DFT results

HfTiO4 in R-3m by PBEsol -> mass per unit volume 8.159 g/cm3, mean nearest-neighbour (NN) spacing 2.069 Å, lattice parameter a 3.497 Å, unit-cell edge length c 33.48 Å, average nearest-neighbor distance at the 8-coordinate Ti site 2.089 Å [observed: HfTiO4 (Pbcn): density 7.21 g/cm³]